Task: estimate the DD-r2SCANH with spin-orbit coupling result for KAsSe<sub>2</sub> (P-1, #2).
Answer: lowest direct band-to-band transition energy minus band gap in DD-r2SCANH 0.21 eV

Task: estimate the a learned potential, quasi-harmonic to first order, on a structure that the potential relaxed and DFT didn't result for the zirconium tin silicide Zr<sub>5</sub>Sn<sub>3</sub>Si (P6<sub>3</sub>/mcm, #193).
Answer: MLIP-predicted c-axis CTE at 300 K 10.2 ×10⁻⁶ K⁻¹

Task: estimate the an independent-particle absorption spectrum (r2SCAN, shifted to HSE06's gap) result for double perovskite LiSr2ReO6 (Fm-3m).
Answer: Δn(589 nm) 0.000, index of refraction at 589 nm 2.36 and calculated offset of the absorption edge above E<sub>g</sub> 0.36 eV

Task: estimate the r2SCAN+rVV10 result for Hg4TaCl6 (C2/m).
Answer: energy relative to competing phases 6 meV atom⁻¹ and N(E<sub>F</sub>) 0.12 per eV per atom

Q: What does an independent-particle absorption spectrum (r2SCAN, shifted to HSE06's gap) give for the sodium mercury tin fluoride Na<sub>3</sub>Hg<sub>6</sub>Sn<sub>4</sub>F<sub>23</sub> (P1, #1)?
A: The Δn(589 nm) is 0.648, the index of refraction at 589 nm is 1.91 and the calculated offset of the absorption edge above E<sub>g</sub> is 0.14 eV.

Measurements on BiI3 (trigonal, D0_5 type, R-3) find a formation enthalpy of -150.6 kJ/mol (298.15 K).
Task: estimate the r2SCAN+D4 result for BiI<sub>3</sub> (bismuth iodide) (Cmcm, #63).
Answer: formation energy -0.45 eV/atom

Q: What does DFT (r2SCAN) give for the lithium iron rhodium phosphide LiFe<sub>2</sub>Rh<sub>2</sub>P<sub>12</sub> (C2/m, #12)?
A: The calculated energy band gap is 0.00 eV.

Task: estimate the r2SCAN+rVV10 result for H<sub>3</sub>OF (Cc, #9).
Answer: calculated minimum vertical gap between the valence and conduction bands 7.22 eV

Task: estimate the DFT (r2SCAN) result for CsBS<sub>2</sub> (R-3c, #167).
Answer: calculated density 2.77 g/cm³, energy relative to competing phases -59 meV atom⁻¹ and cohesive energy 4.24 eV/atom

Q: What does DD-r2SCANH with spin-orbit coupling give for the barium tantalum vanadium oxide BaTaVO<sub>6</sub> (Pc, #7)?
A: The calculated energy band gap is 4.38 eV.

Q: What does DFT (r2SCAN) give for Zr6NiBi2 (P-62m)?
A: The rms electron velocity at the Fermi level is 3.27 10⁵ m/s and the anisotropy ratio of the plasma frequency (max/min) is 2.83.

Experiment gives TiO2 (P42/mnm) a size of the birefringence of 0.275 (rutile, at 589 nm) and a refractive index of 2.71 (rutile, pigment).
Q: What does r2SCAN with independent particles and HSE06's gap, at long wavelengths give for rutile titania (P4<sub>2</sub>/mnm, #136)?
A: The long-wavelength birefringence in the independent-particle approximation is 0.185 and the long-wavelength refractive index (IPA) is 2.45.